crystal; symmetry; case; method; remark; result
bilayer with PbI2 on top of WSi2N4; -; -; r2SCAN+rVV10 with HSE06 band edges; -; electron barrier from the lower sheet into the upper -1.373 eV
orthorhombic Ba2SiO4; Pnma; electrons; r2SCAN + spin-orbit coupling; -; "highest power factor over relaxation time (300 K) 5.7 ×10¹⁰ W/(m K² s); highest power factor over relaxation time (600 K) 21 ×10¹⁰ W/(m K² s); highest power factor over relaxation time (900 K) 38 ×10¹⁰ W/(m K² s)"
Ca2LaCu2GaO7; Ima2; -; r²SCAN; -; "magnon bandwidth 394 meV; fastest magnon speed 130 km/s"
CaMgPt2Al2; P-3m1; -; r²SCAN; -; "field gradient Vzz (Pt) 16.8 ×10²¹ V/m²; field gradient's asymmetry (Pt) 0.00"
monoclinic hafnium oxide; -; C-Ba pair (C_{O}–Ba_{Hf}); r²SCAN; "Ba_Hf–C_O(-1) is lower with its parts further apart; Ba_Hf–C_O(-2) is lower with its parts further apart"; transition level above valence band (-1/-2) 2.80 eV
thulium oxyiodide (TmOI); P4/nmm; Cl substituting for O (Cl_{O}), under the most favorable growth conditions for the defect; r2SCAN+rVV10 with HSE06 band edges; further charges may be stable; formation energy with Fermi level at valence band top (charge +1) -0.95 eV
Sc2In4O9; P-3c1; holes; r2SCAN + spin-orbit coupling; -; "highest power factor over relaxation time (300 K) 12 ×10¹⁰ W/(m K² s); highest power factor over relaxation time (600 K) 21 ×10¹⁰ W/(m K² s); highest power factor over relaxation time (900 K) 23 ×10¹⁰ W/(m K² s)"
CuHg2GaTe4; I-42m; -; HSE06 + spin-orbit coupling; -; "undoped Seebeck coefficient (a, 300 K) -444 μV/K; undoped Seebeck coefficient (a, 600 K) -255 μV/K; undoped Seebeck coefficient (a, 900 K) -174 μV/K; undoped Seebeck coefficient (c, 300 K) -491 μV/K; undoped Seebeck coefficient (c, 600 K) -239 μV/K; undoped Seebeck coefficient (c, 900 K) -154 μV/K"
Co2Ir3; R-3m; -; r2SCAN + spin-orbit coupling; -; orbital moments (spins along a, Co) 0.064 μB
Zr8Pd3Au; P4/mmm; 197Au Mössbauer spectrum; r²SCAN; -; "quadrupole splitting (Au) -2.27 mm/s; field gradient Vzz (Au) -21.4 ×10²¹ V/m²; field gradient's asymmetry (Au) 0.00"
TbSF; P4/nmm; S on F's site; HSE06; 4f levels left out; "transition level above valence band (+1/-1) 0.90 eV; transition level below conduction band (+1/-1) 1.27 eV"
Y4Pt3Au; Pmm2; -; r²SCAN; -; "field gradient Vzz (Au) 17.7 ×10²¹ V/m²; field gradient's asymmetry (Au) 0.80; quadrupole coupling size (Au) 235 MHz; highest NQR line (Au) 129 MHz"
Na5Co3F12; P-62m; -; r²SCAN; -; "mean field temperature 37 K; Curie Weiss temperature 37 K"
GaAl3N4; Cm; -; r²SCAN; signs depend on the cell's orientation; "electrons' part of the Pockels coefficient (r51) 0.03 pm/V; electrons' part of the Pockels coefficient (r11) 0.27 pm/V; electrons' part of the Pockels coefficient (r13) 0.03 pm/V; electrons' part of the Pockels coefficient (r21) 0.02 pm/V; electrons' part of the Pockels coefficient (r33) 0.04 pm/V; electrons' part of the Pockels coefficient (r62) 0.02 pm/V"
La4Ti3O12; R-3; hole transport; r2SCAN + spin-orbit coupling; -; highest power factor over relaxation time (900 K) 28 ×10¹⁰ W/(m K² s)
CsCoPuCl6; P21; -; r2SCAN+U+rVV10; -; formation energy -1.91 eV/atom